r2SCAN ΔSCF on r2SCAN+rVV10 geometries run on SiO2 (amorphous, 4.1 surface OH per nm²), C atom (in a molecule with no bond to the surface; bonded to 3 H and C) of intact adsorbed butanal, coverage 0.69 per nm² (remark: not checked against measurements; one small patch, and a learned potential made the glass; the surface is metastable, as it has a lower form; at best metastable, as a reacted form is lower) finished: core-level C 1s binding-energy shift (relative to C bonded to 3 H and C in gaseous butanal) = -0.86 eV, initial-state part of the C 1s shift (relative to C bonded to 3 H and C in gaseous butanal) = 0.01 eV, final-state (screening) part of the C 1s shift (relative to C bonded to 3 H and C in gaseous butanal) = -0.87 eV